Relaxed structures from a DFT study of these cases:
- P on Si's site with added H near the interface of Si4O5N2 on Si(001)
- P on Si's site near the interface of Si4O5N2 on Si(001)

They can include metastable forms and reference structures, such as a clean host or a free molecule. Learned potentials proposed many of the starting structures, and made any amorphous part.

A periodic cell (H6N22O54PSi153, charge -1), relaxed in r2SCAN:
236
Lattice="11.5491 0 0 0 11.5491 0 -0.5436 -0.5228 28.8671" pbc="T T T"
O 10.91 7.297 0.158
O 3.304 11.33 0.321
O 0.395 11.357 0.297
Si 10.3 11.424 0.497
Si 2.195 3.564 0.645
Si 9.298 3.85 0.573
O 5.148 6.031 0.592
Si 4.947 11.256 0.625
Si 4.572 7.542 0.653
Si 5.197 3.29 0.824
Si 9.466 7.454 1
Si 2.271 7.598 1.013
Si 1.846 11.358 1.119
Si 9.56 1.795 1.811
O 5.551 8.079 1.84
Si 5.469 5.242 2.038
Si 1.79 5.532 2.014
Si 9.55 9.586 1.959
Si 5.485 1.463 2.133
Si 1.836 1.835 2.227
Si 9.372 5.525 2.229
Si 5.532 9.67 2.29
Si 1.818 9.432 2.38
Si 7.582 1.728 3.265
Si 11.353 1.865 3.41
Si 7.386 5.612 3.419
Si 11.401 5.566 3.423
Si 7.615 9.66 3.393
Si 3.644 5.566 3.502
Si 11.337 9.464 3.515
Si 3.695 1.731 3.629
Si 3.687 9.575 3.743
Si 7.494 3.658 4.737
Si 7.495 7.617 4.708
Si 7.58 -0.057 4.823
Si 11.354 7.505 4.811
Si 11.36 11.457 4.788
Si 3.695 3.693 4.914
Si 11.378 3.711 4.856
Si 3.695 7.518 4.874
Si 3.64 -0.091 5.056
Si 9.407 7.539 6.136
Si 5.656 -0.11 6.23
Si 9.473 -0.095 6.201
Si 1.742 3.691 6.238
Si 5.638 3.682 6.216
Si 9.416 3.71 6.161
Si 1.732 7.541 6.189
Si 5.636 7.562 6.187
Si 1.665 -0.103 6.26
Si 9.421 5.636 7.541
Si 1.705 9.482 7.539
Si 9.443 9.483 7.512
Si 1.721 1.794 7.62
Si 5.625 1.784 7.602
Si 9.452 1.81 7.577
Si 1.742 5.635 7.581
Si 5.646 5.633 7.557
Si 5.614 9.488 7.554
Si 3.677 1.769 8.93
Si 3.694 5.644 8.922
Si 7.535 5.634 8.948
Si 11.353 5.642 8.932
Si 3.645 9.505 8.875
Si 7.536 9.49 8.91
Si 11.354 9.494 8.909
Si 7.537 1.786 8.954
Si 11.361 1.795 8.968
Si -0.176 -0.151 10.316
Si 3.659 -0.157 10.286
Si 7.529 -0.149 10.302
Si -0.177 3.712 10.309
Si 3.684 3.693 10.276
Si 7.527 3.707 10.305
Si -0.176 7.597 10.282
Si 3.652 7.607 10.262
Si 7.524 7.578 10.282
Si 5.581 -0.156 11.641
Si 9.453 7.606 11.63
Si 5.578 7.662 11.613
Si 1.763 -0.158 11.69
Si 9.446 -0.155 11.676
Si 1.768 3.675 11.651
Si 5.593 3.71 11.655
Si 9.448 3.661 11.655
Si 1.743 7.585 11.673
Si 9.491 5.639 12.887
Si 5.5 5.721 12.894
Si 5.579 1.753 13
Si 1.745 5.607 12.978
Si 9.453 1.746 13.064
Si 1.751 1.77 13.065
Si 1.8 9.491 13.102
Si 5.615 9.534 13.089
Si 9.441 9.491 13.065
Si 7.503 5.8 14.058
Si -0.193 5.486 14.31
Si 7.482 1.732 14.385
Si 3.702 1.822 14.413
Si 3.64 5.736 14.375
Si -0.174 9.463 14.403
Si -0.178 1.684 14.452
Si 3.733 9.537 14.526
Si 7.548 9.632 14.504
Si 7.308 3.876 15.288
Si -0.063 7.431 15.573
Si 7.508 7.567 15.612
Si 3.63 3.799 15.716
Si 3.684 -0.046 15.848
Si 11.245 3.598 15.803
Si -0.087 -0.247 15.859
Si 3.62 7.596 15.908
Si 7.628 -0.014 16.056
Si 9.049 3.862 16.744
Si 5.602 4.464 16.812
Si 9.503 7.1 16.783
H 1.765 1.857 17.039
Si 1.729 3.346 17.02
Si 5.708 6.832 16.959
P 1.666 6.921 16.991
Si 1.83 10.778 17.032
Si 5.564 -0.037 17.295
N 9.284 5.435 17.401
Si 9.715 -0.055 17.459
O 8.288 2.772 17.783
O 1.284 7.962 18.198
O 5.367 10.106 18.194
N 5.648 1.342 18.437
O 6.029 3.961 18.354
N 9.779 7.622 18.434
O 10.213 1.119 18.529
O 6.262 6.975 18.509
O 9.49 10.224 18.457
Si 6.888 2.602 18.61
O 1.986 3.756 18.598
Si 9.692 5.99 18.944
Si 1.838 -0.096 19.266
Si 9.394 8.935 19.428
O 11.1 5.392 19.468
Si 4.411 9.925 19.522
N 3.555 -0.116 19.608
O 3.411 8.635 19.558
Si 1.792 8.39 19.677
Si 4.533 1.297 19.796
N 1.048 1.472 19.895
Si 7.128 7.06 19.878
Si 10.876 1.317 20.012
Si 1.921 3.016 20.047
N 7.799 8.658 20.006
O 7.397 2.325 20.116
N 8.468 5.912 20.119
N 1.195 9.981 20.113
N 3.482 2.503 20.594
O 1.347 7.076 20.629
O 7.559 -0.31 20.798
Si 0.443 5.677 20.796
O 10.356 9.037 20.785
O 5.403 9.691 20.788
O 10.608 0.004 20.911
O 10.161 2.501 20.881
H 6.143 6.839 20.939
O 1.316 4.272 21
Si 7.003 9.738 21.049
Si 7.05 1.176 21.229
Si -0.105 10.203 21.196
N 5.371 1.136 21.353
Si 9.012 5.638 21.72
N 10.748 5.872 22.022
H 2.911 0.49 22.106
Si 3.881 1.587 22.078
Si 9.266 2.662 22.244
O 8.636 4.147 22.226
O 8.011 1.639 22.447
O 8.096 6.679 22.567
O 7.303 9.264 22.59
O 0.496 10.393 22.709
Si 7.226 7.813 23.306
O 5.637 7.423 23.37
O 10.188 2.436 23.549
O 3.948 2.041 23.65
H 1.294 4.778 23.711
Si 10.959 6.167 23.706
O 10.797 7.753 24.067
Si 0.999 10.902 24.182
H 7.072 4.393 24.328
N 0.859 5.47 24.308
O 3.224 8.096 24.342
O 2.513 -0.069 24.387
O 9.654 5.54 24.465
O 0.067 0.572 24.68
Si 4.705 7.517 24.687
Si 3.581 1.042 24.917
Si 10.481 1.681 24.941
N 7.832 7.755 24.914
N 0.876 9.49 25.141
N 7.11 4.958 25.165
Si 8.386 6.093 25.31
Si 10.903 8.76 25.338
O 4.914 0.273 25.427
O 4.598 6.032 25.376
O 9.787 9.923 25.429
Si 2.195 8.508 25.55
O 9.197 0.932 25.592
N 5.377 8.625 25.821
O 10.967 2.809 25.98
Si 1.348 5.556 25.96
Si 7.059 8.837 26.028
N 7.271 10.559 26.023
O 3.033 1.956 26.137
Si 5.734 5.15 26.163
O 1.813 7.082 26.224
Si 8.899 11.026 26.236
O 2.477 4.476 26.39
Si 5.932 -0.076 26.656
O 10.875 7.922 26.718
O 2.96 9.385 26.661
N 5.099 3.678 26.791
N 8.866 6.161 26.94
Si 3.403 3.294 27.011
N 0.005 5.267 27.007
Si 4.456 9.107 27.174
O 6.49 1.303 27.305
Si -0.399 3.63 27.35
O 6.292 6.038 27.416
Si 10.455 6.518 27.421
O 7.454 8.388 27.547
O 9.227 11.025 27.83
Si 6.081 2.76 27.926
Si 7.625 6.802 27.944
N 5.102 10.543 27.884
O 0.728 2.837 28.186
O 4.38 7.893 28.221
O 9.903 3.619 28.346
O 7.44 3.451 28.467
H 1.207 7.324 28.527
N 3.192 2.996 28.727

A periodic cell (H6N22O54PSi153, charge -1), relaxed in r2SCAN:
236
Lattice="11.5491 0 0 0 11.5491 0 -0.5436 -0.5228 28.8671" pbc="T T T"
O 10.938 7.288 0.135
O 0.4 11.338 0.302
O 3.308 11.312 0.324
Si 9.325 3.836 0.543
Si 10.305 11.414 0.505
Si 2.213 3.56 0.648
O 5.171 6.023 0.593
Si 4.952 11.25 0.627
Si 4.582 7.53 0.651
Si 5.206 3.286 0.816
Si 9.495 7.433 0.985
Si 2.281 7.572 1.014
Si 1.85 11.341 1.123
Si 9.563 1.784 1.81
O 5.554 8.068 1.842
Si 5.48 5.229 2.04
Si 1.798 5.512 2.03
Si 9.552 9.562 1.956
Si 5.48 1.458 2.133
Si 1.839 1.822 2.227
Si 9.393 5.502 2.214
Si 5.531 9.658 2.296
Si 1.814 9.407 2.377
Si 7.579 1.707 3.268
Si 11.351 1.843 3.415
Si 11.402 5.535 3.438
Si 7.401 5.583 3.417
Si 7.614 9.632 3.396
Si 3.651 5.539 3.515
Si 11.332 9.434 3.516
Si 3.689 1.709 3.636
Si 3.679 9.546 3.745
Si 7.483 3.629 4.749
Si 7.487 7.586 4.713
Si 7.569 -0.085 4.827
Si 11.339 7.477 4.82
Si 11.346 11.427 4.788
Si 3.681 3.663 4.932
Si 11.359 3.678 4.877
Si 3.679 7.492 4.884
Si 3.619 11.428 5.058
Si 5.625 3.642 6.236
Si 9.392 3.667 6.192
Si 1.712 7.507 6.202
Si 5.62 7.525 6.194
Si 9.39 7.504 6.151
Si 5.633 11.398 6.229
Si 9.46 11.416 6.207
Si 1.723 3.655 6.259
Si 1.643 11.411 6.267
Si 9.414 9.448 7.529
Si 1.685 1.75 7.64
Si 5.591 1.728 7.616
Si 9.42 1.752 7.607
Si 1.712 5.603 7.6
Si 5.615 5.599 7.571
Si 9.388 5.604 7.564
Si 1.672 9.449 7.552
Si 5.581 9.451 7.561
Si 3.639 1.716 8.95
Si 3.661 5.605 8.941
Si 7.497 9.445 8.921
Si 3.609 9.46 8.888
Si 11.321 9.452 8.932
Si 7.492 1.696 8.982
Si 11.327 1.748 9.004
Si 7.496 5.599 8.972
Si 11.32 5.604 8.956
Si 3.637 3.645 10.285
Si 7.469 3.637 10.282
Si 11.333 3.674 10.338
Si 3.612 7.569 10.284
Si 7.471 7.553 10.31
Si 11.338 7.557 10.311
Si 3.606 11.336 10.313
Si 7.457 11.309 10.369
Si 11.323 11.345 10.357
Si 9.369 3.609 11.634
Si 5.555 3.656 11.64
Si 9.407 7.57 11.65
Si 1.733 3.651 11.684
Si 1.706 7.513 11.703
Si 5.523 7.611 11.655
Si 1.716 11.325 11.733
Si 5.484 11.295 11.725
Si 9.393 11.321 11.731
Si 5.412 5.647 12.884
Si 9.38 5.582 12.862
Si 5.52 1.712 12.999
Si 1.704 1.722 13.076
Si 9.358 1.714 13.063
Si 1.767 5.563 13.05
Si 1.756 9.408 13.148
Si 5.48 9.431 13.228
Si 9.39 9.418 13.151
Si 7.4 5.79 14.053
Si 11.262 5.378 14.218
Si -0.262 1.627 14.414
Si 7.398 1.726 14.411
Si 3.659 1.788 14.422
Si 3.662 5.842 14.464
Si -0.185 9.315 14.48
Si 7.465 9.591 14.56
Si 3.565 9.355 14.73
Si 7.199 3.883 15.3
Si -0.224 7.217 15.593
Si 3.596 3.797 15.658
Si 7.279 7.536 15.653
Si 3.721 -0.096 15.829
Si 11.151 3.533 15.768
Si -0.205 11.26 15.827
Si 7.572 -0.026 16.083
Si 3.2 7.75 16.598
Si 8.965 3.856 16.718
Si 5.497 4.488 16.845
Si 9.308 7.082 16.758
H 1.627 1.735 16.888
Si 1.628 4.152 16.877
Si 1.735 0.245 16.987
P 1.392 6.402 16.967
Si 5.472 6.857 17.089
Si 5.545 -0.054 17.367
N 9.15 5.421 17.396
Si 9.661 -0.03 17.477
O 8.249 2.744 17.762
O 2.385 8.718 17.844
O 5.34 10.131 18.325
N 5.635 1.364 18.448
O 1.963 3.678 18.431
O 5.994 3.976 18.367
N 9.709 7.631 18.389
O 10.222 1.129 18.535
O 9.461 10.244 18.462
Si 6.863 2.629 18.61
O 6.237 7 18.564
Si 9.604 5.999 18.91
Si 1.851 0.041 19.301
O 10.996 5.357 19.417
Si 1.995 8.557 19.448
Si 9.383 8.942 19.41
N 3.548 -0.041 19.666
Si 4.457 10.018 19.72
Si 4.529 1.382 19.801
N 1.037 1.56 19.928
Si 7.097 7.134 19.926
N 1.173 10.062 19.895
Si 10.869 1.345 20.029
Si 1.92 3.109 19.95
O 3.516 8.73 20.033
N 7.8 8.73 20.046
O 7.385 2.397 20.119
N 8.431 5.977 20.131
O 1.293 7.2 20.181
N 3.475 2.607 20.549
Si 0.445 5.805 20.615
O 10.405 9.038 20.723
O 1.368 4.433 20.833
O 7.634 -0.192 20.867
O 10.655 0.011 20.914
O 10.13 2.508 20.892
O 5.497 9.897 20.949
H 6.133 6.943 21.009
Si 7.1 9.848 21.124
Si -0.045 10.198 21.1
Si 7.042 1.278 21.259
N 5.358 1.243 21.358
Si 9.067 5.733 21.696
N 10.822 5.997 21.94
H 2.851 0.645 22.088
Si 3.863 1.703 22.068
O 8.72 4.246 22.225
Si 9.268 2.735 22.263
O 7.96 1.788 22.491
O 8.169 6.767 22.566
O 0.643 10.343 22.59
O 7.428 9.352 22.651
Si 7.298 7.885 23.323
O 5.704 7.505 23.362
O 10.193 2.477 23.555
H 1.433 4.95 23.622
Si 11.011 6.23 23.647
O 3.961 2.099 23.656
O 10.817 7.808 24.023
Si 1.053 10.886 24.091
O 2.548 -0.048 24.345
H 7.114 4.414 24.291
N 0.892 5.509 24.269
O 3.269 8.106 24.326
O 9.714 5.592 24.422
O 0.065 0.538 24.531
Si 4.756 7.542 24.672
Si 3.605 1.062 24.901
Si 10.526 1.667 24.904
N 7.877 7.778 24.933
N 7.16 4.966 25.137
N 0.916 9.5 25.092
O 4.653 6.04 25.326
Si 8.434 6.109 25.283
Si 10.938 8.78 25.319
O 4.936 0.288 25.415
O 9.822 9.936 25.445
Si 2.229 8.514 25.526
O 9.249 0.935 25.59
N 5.409 8.63 25.834
Si 1.374 5.564 25.928
O -0.477 2.758 25.956
Si 7.09 8.846 26.048
N 7.296 10.569 26.031
O 3.053 1.957 26.135
Si 5.775 5.153 26.133
O 1.852 7.086 26.206
Si 8.925 11.038 26.242
O 2.505 4.484 26.358
O 2.983 9.39 26.645
Si 5.946 -0.07 26.653
O 10.921 7.912 26.682
N 5.123 3.689 26.774
N 8.9 6.159 26.917
Si 3.424 3.304 26.997
N 0.026 5.254 26.965
Si 4.472 9.107 27.176
O 6.505 1.309 27.3
Si -0.368 3.611 27.317
O 6.321 6.04 27.391
Si 10.489 6.514 27.395
O 7.485 8.385 27.562
O 9.239 11.037 27.838
Si 6.093 2.767 27.919
Si 7.658 6.79 27.928
N 5.112 10.548 27.884
O 0.74 2.843 28.195
O 4.385 7.891 28.222
O 9.9 3.582 28.274
O 7.446 3.459 28.47
H 1.226 7.282 28.521
N 3.205 3.006 28.716

A periodic cell (H6N22O54PSi153, net moment 1 μB), relaxed in HSE06:
236
Lattice="11.5491 0 0 0 11.5491 0 -0.5436 -0.5228 28.8671" pbc="T T T"
O 10.917 7.287 0.151
O 0.394 11.349 0.323
O 3.302 11.316 0.341
Si 10.302 11.418 0.517
Si 9.304 3.834 0.57
O 5.156 6.031 0.61
Si 4.944 11.251 0.629
Si 2.199 3.565 0.654
Si 4.578 7.539 0.673
Si 5.183 3.293 0.823
Si 9.478 7.444 0.994
Si 2.279 7.58 1.04
Si 1.846 11.348 1.134
Si 9.569 1.787 1.826
O 5.558 8.075 1.857
Si 5.47 5.236 2.048
Si 1.802 5.517 2.042
Si 9.559 9.572 1.968
Si 5.482 1.463 2.132
Si 1.845 1.829 2.235
Si 9.384 5.513 2.225
Si 5.536 9.666 2.298
Si 1.82 9.42 2.393
Si 7.584 1.715 3.266
Si 11.361 1.854 3.42
Si 11.405 5.548 3.435
Si 7.396 5.594 3.422
Si 7.622 9.645 3.396
Si 3.654 5.554 3.522
Si 11.34 9.447 3.525
Si 3.701 1.72 3.637
Si 3.692 9.563 3.75
Si 7.5 3.639 4.741
Si 7.501 7.601 4.709
Si 7.586 -0.073 4.823
Si 11.357 7.487 4.818
Si 11.366 11.441 4.788
Si 3.705 3.677 4.927
Si 11.379 3.694 4.87
Si 3.701 7.508 4.883
Si 3.645 11.445 5.061
Si 9.409 7.519 6.139
Si 1.748 3.672 6.245
Si 5.651 3.659 6.228
Si 9.414 3.686 6.172
Si 1.736 7.523 6.192
Si 5.645 7.545 6.19
Si 5.663 11.417 6.228
Si 9.48 11.433 6.197
Si 1.668 11.427 6.26
Si 9.42 5.618 7.546
Si 1.71 9.464 7.537
Si 9.448 9.464 7.51
Si 1.724 1.77 7.621
Si 5.635 1.753 7.608
Si 9.454 1.778 7.58
Si 1.747 5.618 7.583
Si 5.652 5.616 7.559
Si 5.621 9.47 7.556
Si 3.682 1.739 8.927
Si 3.7 5.622 8.919
Si 11.355 5.621 8.929
Si 3.649 9.483 8.871
Si 7.544 9.471 8.909
Si 11.359 9.472 8.906
Si 7.544 1.739 8.964
Si 11.363 1.766 8.967
Si 7.536 5.618 8.957
Si -0.176 -0.178 10.317
Si 3.659 -0.185 10.287
Si -0.174 3.686 10.297
Si 3.688 3.666 10.262
Si 7.53 3.671 10.285
Si -0.172 7.575 10.276
Si 3.66 7.585 10.256
Si 7.535 7.571 10.288
Si 7.531 11.355 10.332
Si 1.772 3.645 11.633
Si 9.445 3.644 11.63
Si 5.602 3.67 11.626
Si 5.581 7.646 11.611
Si 9.467 7.597 11.635
Si 1.761 -0.186 11.691
Si 5.564 -0.194 11.664
Si 9.463 -0.184 11.699
Si 1.748 7.543 11.659
Si 5.535 5.681 12.842
Si 9.494 5.617 12.863
Si 5.572 1.734 12.997
Si 9.441 1.747 13.048
Si 1.759 5.569 12.964
Si 1.746 1.743 13.057
Si 1.797 9.446 13.083
Si 5.601 9.495 13.13
Si 9.46 9.464 13.106
Si 7.511 5.778 14.032
Si -0.19 5.425 14.274
Si 3.688 5.633 14.309
Si -0.193 1.688 14.43
Si 7.479 1.72 14.371
Si 3.69 1.774 14.409
Si -0.131 9.385 14.442
Si 3.684 9.427 14.549
Si 7.547 9.619 14.522
Si 7.323 3.86 15.267
Si -0.082 7.319 15.595
Si 7.496 7.539 15.587
Si 3.648 3.755 15.72
Si -0.184 -0.243 15.814
Si 3.727 -0.117 15.814
Si -0.289 3.588 15.821
Si 3.65 7.41 15.881
Si 7.615 -0.01 16.052
Si 9.052 3.864 16.734
Si 5.628 4.441 16.786
Si 9.464 7.085 16.78
Si 1.744 0.207 17.012
H 1.733 1.708 16.968
Si 1.715 4.315 16.957
Si 5.74 6.79 16.966
P 1.673 6.892 17.017
Si 5.571 -0.027 17.307
N 9.251 5.432 17.407
Si 9.674 -0.032 17.474
O 8.293 2.755 17.754
O 1.349 8.202 18.048
O 5.353 10.138 18.215
O 6.044 3.958 18.332
N 5.641 1.363 18.412
N 9.734 7.636 18.419
O 9.448 10.239 18.445
O 10.233 1.12 18.532
O 1.972 3.775 18.495
O 6.271 6.981 18.51
Si 6.898 2.603 18.589
Si 9.65 6.007 18.943
Si 1.835 0.014 19.345
O 11.072 5.425 19.443
Si 9.367 8.953 19.42
N 3.55 -0.059 19.602
Si 1.772 8.482 19.596
O 3.392 8.713 19.55
Si 4.409 9.979 19.55
Si 4.532 1.36 19.773
N 1.035 1.554 19.918
Si 7.115 7.083 19.894
Si 10.862 1.361 20.028
Si 1.921 3.102 19.979
N 7.783 8.685 20.023
N 1.173 10.073 20.046
O 7.404 2.321 20.089
N 8.451 5.939 20.132
N 3.474 2.57 20.537
O 1.301 7.154 20.495
O 10.369 9.075 20.741
O 7.536 -0.284 20.832
Si 0.424 5.748 20.753
O 5.39 9.734 20.811
O 10.611 0.046 20.924
O 10.135 2.529 20.891
O 1.335 4.365 20.918
H 6.115 6.869 20.942
Si 6.992 9.763 21.077
Si 7.032 1.211 21.229
Si -0.109 10.24 21.176
N 5.351 1.204 21.324
Si 9.014 5.677 21.73
Si 3.861 1.656 22.05
N 10.757 5.926 22.003
H 2.866 0.582 22.061
O 8.649 4.186 22.23
Si 9.248 2.692 22.262
O 7.974 1.696 22.447
O 8.091 6.72 22.555
O 7.287 9.284 22.608
O 0.532 10.386 22.668
Si 7.214 7.832 23.319
O 5.632 7.436 23.373
O 3.952 2.062 23.629
O 10.159 2.439 23.562
H 1.28 4.786 23.701
Si 10.962 6.196 23.701
O 10.801 7.774 24.071
Si 1.009 10.904 24.156
O 2.512 -0.04 24.348
H 7.079 4.393 24.334
N 0.851 5.48 24.297
O 3.229 8.092 24.345
O 9.644 5.57 24.432
O 0.05 0.559 24.626
Si 4.708 7.518 24.698
Si 3.587 1.057 24.898
Si 10.481 1.67 24.942
N 7.823 7.765 24.919
N 0.886 9.498 25.122
N 7.117 4.966 25.164
Si 8.385 6.108 25.303
Si 10.913 8.77 25.35
O 4.908 0.274 25.414
O 4.613 6.034 25.379
Si 2.196 8.504 25.546
O 9.789 9.919 25.461
O 9.21 0.922 25.611
N 5.373 8.625 25.834
O 10.998 2.783 25.98
Si 1.343 5.553 25.952
Si 7.053 8.841 26.042
N 7.268 10.562 26.038
O 3.047 1.97 26.117
Si 5.746 5.154 26.169
O 1.807 7.078 26.211
Si 8.897 11.023 26.262
O 2.474 4.476 26.378
Si 5.917 -0.076 26.654
O 10.9 7.918 26.717
O 2.955 9.371 26.665
N 5.102 3.687 26.797
N 8.878 6.175 26.926
Si 3.406 3.302 27.004
N 0 5.256 26.994
Si 4.448 9.102 27.186
O 6.464 1.304 27.301
Si -0.402 3.619 27.346
O 6.308 6.034 27.421
Si 10.465 6.517 27.415
O 7.454 8.386 27.553
Si 6.07 2.757 27.932
Si 7.639 6.802 27.938
N 5.089 10.544 27.885
O 9.222 11.022 27.854
O 0.711 2.849 28.213
O 4.373 7.901 28.246
O 9.878 3.598 28.311
O 7.427 3.424 28.499
H 1.22 7.283 28.548
N 3.186 3 28.719

A periodic cell (H6N22O54PSi153, charge -1), relaxed in HSE06:
236
Lattice="11.5491 0 0 0 11.5491 0 -0.5436 -0.5228 28.8671" pbc="T T T"
O 10.918 7.287 0.127
O 0.404 11.347 0.327
O 3.312 11.313 0.348
Si 10.311 11.412 0.523
Si 9.308 3.832 0.573
O 5.167 6.03 0.617
Si 4.954 11.251 0.634
Si 2.202 3.57 0.658
Si 4.591 7.539 0.677
Si 5.18 3.294 0.824
Si 9.487 7.443 0.983
Si 2.295 7.576 1.051
Si 1.856 11.347 1.142
Si 9.584 1.785 1.832
O 5.583 8.077 1.849
Si 9.577 9.565 1.975
Si 5.496 1.464 2.133
Si 5.483 5.232 2.055
Si 1.821 5.514 2.059
Si 1.862 1.829 2.241
Si 9.399 5.514 2.225
Si 5.557 9.665 2.301
Si 1.839 9.418 2.401
Si 7.6 1.712 3.274
Si 11.38 1.85 3.427
Si 11.42 5.543 3.443
Si 7.415 5.588 3.431
Si 7.64 9.641 3.407
Si 3.677 5.548 3.538
Si 11.361 9.439 3.532
Si 3.721 1.716 3.645
Si 3.716 9.557 3.756
Si 7.525 7.594 4.72
Si 7.61 -0.075 4.835
Si 7.525 3.633 4.756
Si 11.384 7.481 4.827
Si 11.395 11.435 4.794
Si 3.736 3.668 4.946
Si 11.405 3.688 4.881
Si 3.73 7.504 4.895
Si 3.675 11.439 5.07
Si 9.438 7.511 6.148
Si 9.445 3.678 6.188
Si 1.766 7.515 6.202
Si 5.673 7.54 6.207
Si 5.689 11.414 6.25
Si 9.513 11.425 6.203
Si 5.682 3.649 6.254
Si 1.777 3.665 6.26
Si 1.699 11.418 6.268
Si 1.746 9.455 7.548
Si 9.489 9.457 7.516
Si 5.671 1.742 7.645
Si 1.761 1.758 7.635
Si 9.498 1.764 7.592
Si 1.78 5.613 7.598
Si 5.686 5.613 7.581
Si 9.457 5.613 7.558
Si 5.658 9.465 7.577
Si -0.158 5.618 8.948
Si 3.731 5.619 8.94
Si -0.15 9.459 8.919
Si 3.683 9.474 8.889
Si 7.594 9.459 8.922
Si 3.708 1.736 8.963
Si 7.601 1.71 8.987
Si -0.143 1.754 8.986
Si 7.579 5.613 8.971
Si -0.132 3.679 10.309
Si 3.704 3.673 10.298
Si 7.595 3.655 10.283
Si -0.129 7.571 10.302
Si 3.692 7.581 10.282
Si 7.601 7.567 10.307
Si 3.695 11.349 10.315
Si -0.125 11.353 10.333
Si 7.608 11.323 10.369
Si 5.662 3.638 11.601
Si 9.498 3.648 11.646
Si 5.636 7.633 11.607
Si 1.796 -0.203 11.726
Si 1.784 3.69 11.688
Si 1.786 7.537 11.697
Si 9.524 7.571 11.68
Si 5.621 11.318 11.669
Si 9.549 11.314 11.757
Si 5.632 5.646 12.799
Si 9.635 5.598 12.913
Si 5.63 1.704 12.978
Si 9.497 1.738 13.039
Si 1.768 1.752 13.056
Si 1.721 5.606 13.063
Si 1.824 9.43 13.138
Si 5.661 9.464 13.148
Si 9.579 9.408 13.203
Si 7.607 5.757 13.998
Si 3.782 5.587 14.215
Si 3.737 1.734 14.367
Si 7.533 1.694 14.355
Si -0.161 1.757 14.44
Si -0.176 5.756 14.499
Si 7.614 9.598 14.535
Si -0.019 9.337 14.626
Si 3.735 9.385 14.56
Si 7.41 3.835 15.236
Si 3.758 3.714 15.644
Si 7.694 7.51 15.565
Si -0.179 -0.174 15.811
Si 3.729 -0.134 15.797
Si -0.228 3.7 15.761
Si 3.829 7.308 15.804
Si 7.636 -0.017 16.053
Si 0.312 7.767 16.442
Si 9.121 3.868 16.724
Si 5.713 4.425 16.741
Si 9.656 7.107 16.823
H 1.821 1.758 16.907
Si 1.834 4.209 16.885
Si 5.893 6.768 16.895
Si 1.748 0.263 16.994
P 2.089 6.477 17.036
Si 5.566 -0.001 17.277
N 9.242 5.45 17.38
Si 9.675 -0.043 17.494
O 8.333 2.773 17.757
O 0.744 8.727 17.845
O 5.31 10.163 18.167
O 6.08 3.959 18.307
N 5.639 1.378 18.399
O 2.048 3.698 18.439
O 6.253 6.969 18.484
N 9.623 7.605 18.519
O 9.381 10.225 18.451
O 10.208 1.098 18.578
Si 6.924 2.6 18.57
Si 9.532 5.967 18.953
O 3.14 8.834 19.199
Si 1.781 0.1 19.329
Si 1.493 8.631 19.293
O 10.947 5.339 19.426
Si 4.271 9.988 19.425
Si 9.292 8.961 19.462
N 3.504 -0.007 19.57
Si 4.511 1.386 19.754
N 0.996 1.625 19.934
Si 7.052 7.06 19.888
Si 1.917 3.153 19.956
N 1.076 10.196 20.023
Si 10.83 1.409 20.059
O 7.409 2.29 20.074
N 8.343 5.869 20.146
N 7.703 8.664 20.053
O 1.094 7.268 20.221
N 3.457 2.603 20.543
Si 0.357 5.817 20.634
O 5.227 9.646 20.703
O 7.41 -0.327 20.821
O 1.345 4.482 20.822
O 10.292 9.158 20.778
O 10.1 2.597 20.897
H 6.029 6.85 20.918
O 10.563 0.14 21.022
Si 6.826 9.729 21.041
Si 6.997 1.194 21.213
Si -0.164 10.312 21.186
N 5.319 1.223 21.314
Si 8.971 5.672 21.725
Si 3.833 1.677 22.035
N 10.726 5.961 21.957
H 2.831 0.608 22.055
Si 9.211 2.698 22.268
O 8.615 4.195 22.286
O 7.953 1.673 22.426
O 8.062 6.74 22.543
O 7.101 9.278 22.591
O 0.51 10.4 22.676
Si 7.15 7.825 23.3
O 5.588 7.36 23.388
O 3.937 2.069 23.624
O 10.121 2.427 23.57
H 1.348 4.917 23.63
Si 10.948 6.222 23.655
O 10.786 7.8 24.038
Si 0.999 10.911 24.152
H 7.052 4.424 24.315
N 0.831 5.499 24.273
O 2.504 -0.037 24.35
O 9.639 5.601 24.412
O 3.208 8.085 24.354
O 0.043 0.564 24.64
Si 4.68 7.501 24.712
Si 3.579 1.063 24.888
Si 10.466 1.668 24.945
N 7.795 7.781 24.894
N 0.877 9.505 25.124
N 7.102 4.984 25.154
Si 8.373 6.129 25.278
Si 10.902 8.778 25.328
O 4.901 0.28 25.41
O 4.584 6.031 25.419
O 9.775 9.922 25.456
O 9.202 0.923 25.632
Si 2.178 8.505 25.554
N 5.355 8.627 25.828
Si 1.329 5.553 25.93
O 10.993 2.779 25.982
Si 7.036 8.846 26.029
N 7.258 10.566 26.038
O 3.043 1.971 26.117
Si 5.741 5.155 26.176
O 1.798 7.074 26.217
Si 8.889 11.02 26.269
O 2.459 4.472 26.363
Si 5.907 -0.073 26.65
O 10.893 7.916 26.69
O 2.941 9.367 26.675
N 5.1 3.686 26.798
N 8.867 6.188 26.903
Si 3.399 3.306 26.998
N -0.013 5.255 26.97
Si 4.438 9.103 27.186
O 6.457 1.304 27.303
Si -0.407 3.622 27.341
O 6.308 6.027 27.431
Si 10.457 6.519 27.39
O 7.442 8.387 27.539
Si 6.066 2.757 27.936
Si 7.639 6.807 27.929
N 5.083 10.545 27.881
O 9.222 11.004 27.861
O 0.704 2.863 28.223
O 4.374 7.9 28.246
O 9.869 3.606 28.303
O 7.424 3.415 28.508
H 1.229 7.267 28.559
N 3.184 3.006 28.716
